DFT results

Within rev-vdW-DF2//r²SCAN+rVV10, hexafluoroacetylacetone (enol) adsorbed on bare rutile SnO2(110) (coverage 0.78 per nm², reacted: split into C5HO2F6 (on Sn) and H (on O), 1 O-H bond opened) (remark: not checked against measurements; depends on the slab's thickness; other products may be lower) is found to have a reactive adsorption energy E_ads vs. gas-phase adsorbate (more negative = stronger binding) of -2.51 eV.